Simulation summary

r2SCAN+rVV10 gives monoclinic K2InNpBr8 (No. 10) an effective mass of electrons of 0.85 m₀.
r2SCAN gives NaLi2BO3 (P21/c) an effective mass of electrons of 0.68 m₀.